crystal  symmetry  case  method  remark  result
iron trigallide  P4_2/mnm  substitutional Hf impurity at the Ga site (HfGa) (2-fold site), 1 of 24 replaced  GGA-PBEsol  -  energy of substitution 0.6 eV
Bi2Ge2O7  C2/m  (110)-oriented surface, film 5.7 angstroms in thickness  HSE12  -  ionization potential 7.5 eV
Sc4AgAl3  Pmmm  neutral Al on the Sc site (AlSc) (next to 8 Al), relative to the pure elements, supercell of 32 atoms  rMS-RPBEl  doubtful: it includes the strain energy of another functional's geometry  formation energy 0.8 eV
scheelite-type BaMoO4  I41/a  (001) surface, 6.3 Å film  GGA-PBEsol  -  E_vac − E_CBM 2.8 eV